Calculated properties

According to r²SCAN, GeTe (R3m) (polar rhombohedral structure, in biaxial tension in (11-20), equal strains in the plane, free along its normal) has an average in-plane true stress at 0.8% biaxial strain of 0.55 GPa, an average in-plane true stress at 2% biaxial strain of 1.24 GPa, an average in-plane true stress at 4% biaxial strain of 2.13 GPa and an average in-plane true stress at 6% biaxial strain of 2.79 GPa.

According to r²SCAN, lithium tantalate (LiTaO3) (R3c, rhombohedral) (LiNbO3 structure, (0001) biaxial tension, equal in-plane strains, zero out-of-plane normal stress) (remark: the structure may change to another form before the highest stress; past the first instability in r2SCAN) has an average in-plane true stress at 23% biaxial strain of 26.8 GPa, an average in-plane true stress at 23.5% biaxial strain of 26.7 GPa and an average in-plane true stress at 24% biaxial strain of 23.6 GPa.

At the r²SCAN level, tungsten carbide (WC) (P-6m2, hexagonal) (WC structure, (10-10) biaxial tension, equal in-plane strains, zero out-of-plane normal stress) (remark: past the first instability in r2SCAN) shows an average in-plane true stress at 12% biaxial strain of 65.9 GPa, an average in-plane true stress at 14% biaxial strain of 68.9 GPa, an average in-plane true stress at 16% biaxial strain of 69.5 GPa, an average in-plane true stress at 17% biaxial strain of 69.1 GPa and an average in-plane true stress at 18% biaxial strain of 65.3 GPa.